crystal & symmetry & system & functional & result \\
\hline
cubic RuNiZnGa & F-43m, #216 & - & rVV10 & softest optical mode frequency at q = 0 (negative if unstable) 177.2 cm⁻¹ \\
tetragonal NiCu2Pt & P4/mmm, #123 & - & r2SCAN meta-GGA & theoretical density 12.88 g/cm3; mean NN distance 2.576 Å; cell length a 3.643 Å; lattice constant c 3.699 Å; average Pt-site bond length (12 nearest neighbors) 2.589 Å \\
YCd2SbO6 & R3 & - & DFT (PBEsol) & elastic modulus C13 108.0 GPa; elastic modulus C33 184.9 GPa; elastic modulus C44 70.39 GPa; Poisson's ratio (Voigt–Reuss–Hill average) 0.315; aggregate compressional wave velocity VP 5.987 km s⁻¹; aggregate shear-wave velocity VS 3.109 km s⁻¹ \\
orthorhombic SnSiGe2 & Pmm2, #25 & -0.8% axial strain in the [100] direction & r2SCAN meta-GGA & cell length a 4.082 Å; lattice parameter b 4.135 Å; lattice constant c 5.875 Å; theoretical density 4.891 g/cm3; mean NN distance 2.487 Å; shortest Si–neighbor distance in the first coordination shell 2.442 Å \\
tetragonal La2Ru2GeSi & P4mm, #99 & pressure: 2 GPa & MS-PBEl & N(E) within ~0.2 eV of EF 0.749 states/eV per atom \\
rhombohedral In2Al2PAs3 & R3m, #160 & - & HISS & atomic volume 24.5 Å³/atom \\
monoclinic LiH2PO3S & Cm, #8 & - & DFT (PBEsol) & atomic volume 11.9 Å³/atom \\
rhombohedral CsRbK2CdAs2 & R3m, #160 & - & r2SCAN meta-GGA & me* 0.28 mₑ \\
orthorhombic Ga2Al3P3As2 & Imm2, #44 & pressure: 3 GPa & DFT (PBEsol) & softest optical mode frequency at q = 0 (negative if unstable) 75.67 cm⁻¹; direction-averaged optical dielectric constant 9.630; isotropically averaged refractive index n(λ → ∞) 3.103 \\
Au2Al2Se3S & P1 & - & SevenNet-0 (machine-learned potential) & bulk modulus B0 53 GPa \\
tetragonal Rb2PoBr6 & I4/m, #87 & - & DFT-LDA & me* 0.51 mₑ \\
cubic Mg6Al2N & Fm-3m, #225 & - & DFT-LDA & N(E) within ~0.2 eV of EF 0.432 states/eV per atom \\
monoclinic CdInGaSe2Te2 & C2, #5 & pressure: 2 GPa & HSE06 hybrid DFT & theoretical minimum vertical band gap 1.855 eV \\
orthorhombic La2AlSn & Amm2, #38 & - & HSE06 hybrid DFT & aggregate shear-wave velocity VS 2.385 km s⁻¹; Debye temperature ΘD from the average sound velocity 251.4 K \\
trigonal Y3PdIn2 & P-3m1, #164 & - & PET-OMAD-S (machine-learned potential) & elastic modulus C44 18.39 GPa; Poisson's ratio (Voigt–Reuss–Hill average) 0.418; aggregate compressional wave velocity VP 3.485 km s⁻¹; aggregate shear-wave velocity VS 1.306 km s⁻¹; Debye temperature ΘD from the average sound velocity 152.9 K \\
wurtzite zinc oxide & P63mc, #186 & +0.8% equibiaxial strain in (11-20) & Tersoff (force field) & E_strained − E_unstrained 1.130 meV per atom; mean in-plane stress σ∥ (positive = tensile) 2.008 GPa \\